First-principles data

crystal & space group & method & result \\
\hline
FeVTa & Imma & DFT-r2SCAN & shortest Fe–Fe distance 2.46 Å; V–Fe nearest-neighbor distance 2.46 Å; Ta–Fe nearest-neighbor distance 2.88 Å \\
GaAgRuLa$_{2}$ & P2$_{1}$/m & DFT-r2SCAN & Ru–Ga nearest-neighbor distance 2.48 Å; Ag–Ga nearest-neighbor distance 2.65 Å; La–Ru nearest-neighbor distance 2.80 Å \\
Mg$_{6}$Ba$_{4}$F$_{19}$ & I23 & DFT-r2SCAN & Mg–F nearest-neighbor distance 1.98 Å; Ba–F nearest-neighbor distance 2.73 Å \\
InRh$_{2}$Mg$_{2}$ & Immm & DFT-r2SCAN & shortest Rh–Rh distance 2.58 Å; Rh–In nearest-neighbor distance 2.63 Å; Mg–Rh nearest-neighbor distance 2.75 Å \\
InAuPr & P-62m & DFT-r2SCAN & Au–In nearest-neighbor distance 2.87 Å; Pr–Au nearest-neighbor distance 3.17 Å \\
Zr4ZnSb & P4/mcc & DFT-r2SCAN & shortest Sb–Sb distance 2.84 Å; shortest Zn–Zn distance 2.84 Å; Zr–Zn nearest-neighbor distance 2.86 Å \\
Cu$_{3}$TeS$_{3}$Br & R3m & DFT-r2SCAN & Cu–S nearest-neighbor distance 2.29 Å; Te–S nearest-neighbor distance 2.42 Å; Cu–Br nearest-neighbor distance 2.58 Å \\
PuTl$_{2}$CsBr$_{6}$ & P2$_{1}$/c & r2SCAN+U & Pu–Br nearest-neighbor distance 2.88 Å; Tl–Br nearest-neighbor distance 3.27 Å; Cs–Br nearest-neighbor distance 3.50 Å \\
marcasite-type manganese diantimonide & Pnnm & DFT-r2SCAN & Mn–Sb nearest-neighbor distance 2.71 Å \\
Pu$_{2}$CeRb$_{2}$S$_{6}$ & C2/m & r2SCAN+rVV10 & Pu–S nearest-neighbor distance 2.76 Å; Ce–S nearest-neighbor distance 2.79 Å; Rb–S nearest-neighbor distance 3.35 Å \\
C$_{6}$H$_{12}$K$_{2}$MnN$_{8}$O$_{16}$ & P-1 & r2SCAN+U+rVV10 & O–H nearest-neighbor distance 0.97 Å; O–N nearest-neighbor distance 1.24 Å; C–O nearest-neighbor distance 1.27 Å; shortest N–N distance 1.31 Å; C–N nearest-neighbor distance 1.36 Å; Mn–O nearest-neighbor distance 2.15 Å \\
spodiosite-type CrCa$_{2}$O$_{4}$Cl & - & r2SCAN+U & Cr–O nearest-neighbor distance 1.69 Å; Ca–O nearest-neighbor distance 2.37 Å; Ca–Cl nearest-neighbor distance 2.81 Å \\
Y₄MnSn₈ & Pmm2 & DFT-r2SCAN & Mn–Sn nearest-neighbor distance 2.57 Å; shortest Sn–Sn distance 2.93 Å; Y–Sn nearest-neighbor distance 3.15 Å \\
(C$_{8}$H$_{6}$O$_{4}$)(C$_{4}$H$_{4}$N$_{2}$) & P-1 & r2SCAN+rVV10 & H–O nearest-neighbor distance 1.02 Å; C–H nearest-neighbor distance 1.08 Å; C–O nearest-neighbor distance 1.22 Å; C–N nearest-neighbor distance 1.33 Å; shortest C–C distance 1.38 Å \\
ZrSe$_{2}$Br$_{2}$ & C2/m & r2SCAN+rVV10 & shortest Se–Se distance 2.33 Å; Zr–Br nearest-neighbor distance 2.71 Å \\
Sr$_{3}$Cu$_{3}$P$_{4}$O$_{16}$ & P2$_{1}$/c & DFT-r2SCAN & P–O nearest-neighbor distance 1.52 Å; Cu–O nearest-neighbor distance 1.91 Å; Sr–O nearest-neighbor distance 2.45 Å \\